| formula | space group | system | method | result | experiment |
|---|---|---|---|---|---|
| Al2Si2O7 | C2/c | - | r²SCAN | electronic permittivity 2.71; lowest optical vibration at Γ 130 cm⁻¹; highest vibration at Γ, with the longitudinal shift 1182 cm⁻¹ | - |
| BaSi(PO4)2 | C2/m, monoclinic | - | HSE | theoretical band gap 7.40 eV | - |
| Sr3Al2As4 | C2/c | (101) surface | r²SCAN | surface energy 0.54 J/m² | - |
| NiSnS | P213 | - | r²SCAN+rVV10 | shear modulus 67 GPa; Young's modulus 167 GPa | - |
| ordered Sc2Sn0.25Si1.75O7 | Cm, monoclinic | - | r²SCAN0 | theoretical band gap 7.55 eV | - |
| Ag40Au15Hg | P1, triclinic | - | r²SCAN | density 12.70 g/cm³; energy above competing phases 12 meV/atom; cohesive energy 3.02 eV/atom; states at Fermi level 0.25 per eV per atom | - |
| (0001) Li4PdSn surface | P3m1, trigonal | - | RPBE | adsorption energy of H by RPBE -0.75 eV; adsorption energy of S by RPBE -2.78 eV; adsorption energy of H less that of S by RPBE 2.03 eV | - |
| Ti2Al | P63/mmc | - | r²SCAN | density 4.13 g/cm³; energy above competing phases 5 meV/atom; cohesive energy 4.66 eV/atom; states at Fermi level 1.00 per eV per atom | - |
| K2Pd3Se4 | Fddd | - | HSE | theoretical least direct gap 1.62 eV; theoretical band gap with spin-orbit coupling 1.45 eV | - |
| ZrIrCu | Imma | - | r²SCAN | volume 15.7 Å³ per atom | - |
| Li3RhH4 | Cmcm, orthorhombic | - | r²SCAN | volume 9.2 Å³ per atom | - |
| Ba7W16O48Te | P1, triclinic | - | r²SCAN+U | bulk modulus 91 GPa | - |
| CuBe2InS4 | I-42m, tetragonal | - | r²SCAN | volume 17.6 Å³ per atom | - |
| Ag2GeO3 | P212121, orthorhombic | - | r²SCAN | density-of-states mass of the electrons 0.59 mₑ; density-of-states mass of the holes 2.44 mₑ; electrons' least distance to the next band, among the states near their edge 1.70 eV; electron mass in the lightest direction 0.37 mₑ; electron mass in the heaviest direction 0.85 mₑ; distance from the electrons' edge to the other spin's 0.00 eV | - |
| (1 0 0) aragonite-type SrCO3 surface | - | - | r²SCAN+rVV10 | surface energy 0.72 J/m² | - |
| Pt2Ge5 | C2/c | - | DFT-LDA | volume 17.2 Å³ per atom | - |
| (0 0 1) CoPdP surface | P4/nmm, tetragonal | ISPIN = 1 | r²SCAN | surface energy 1.47 J/m² | - |
| Ba4ZrNb9O18 | I4/mmm | - | r²SCAN | volume 13.5 Å³ per atom | - |
| Mn2CoAl | F-43m, cubic | - | r²SCAN with the RPA's correction | mean energy of a set of vacancies with the RPA's correction 1.53 eV | - |
| HfGa | Pnma, orthorhombic | - | r²SCAN | shear modulus 86 GPa; Young's modulus 213 GPa | - |
| o-Fe3B | - | double counting: fixed, kelvin: 600 | r²SCAN+DMFT at 600 K with a fixed double counting | magnetic ions' share of the states at the poorer edge of the gap by DMFT, taken as 0 if there is no gap or a wide band sets it 0.00 % | - |
| Bi3InS6 | R3m, rhombohedral | - | r²SCAN | volume 26.3 Å³ per atom | - |
| (0 0 1) SnS2 surface | P42/nmc, tetragonal | - | band alignment (HSE06, as a correction to r²SCAN+rVV10) | limiting barrier from rutile TiO2 by HSE06 -1.55 eV; barrier for holes from rutile TiO2 by HSE06 -1.55 eV; barrier for electrons from rutile TiO2 by HSE06 at the most stable face 0.24 eV | - |
| rock-salt TiB | Fm-3m, cubic | ISPIN = 1 | r²SCAN | density 4.20 g/cm³; cohesive energy 5.81 eV/atom; states at Fermi level 0.565 per eV per atom | TiB (Pnma): density 4.57 g/cm³, cohesive energy 279 kcal/mol (298 K) |